DFT results

Q: What does LAK ΔSCF on r2SCAN geometries give for an In atom (with a share of the trapped electrons; neighbours O at 2.14, 2.19, 2.19 and 2.36 Å; nearest metal Ga at 2.74 Å; 3.66 Å from the defect) at interstitial H (charge -1; as a hydroxyl; nearest metals In at 2.7 Å, In at 2.8 Å, In at 2.8 Å, Ga at 2.8 Å and Ga at 2.9 Å) in a-InGaZnO4 at a low density of 4.75 g/cm³ (remark: not checked against measurements; a learned potential made the glass; it may ionize in a larger cell; metals trap two of the electrons, and in HSE06 such forms are almost never as stable as charge +1; includes a lasting rearrangement of the glass; without the cell's charged background, about 0.2 eV higher per unit of positive charge)?
A: The core-level In 3d binding-energy shift (relative to its element's mean in the defect-free film) is -0.48 eV.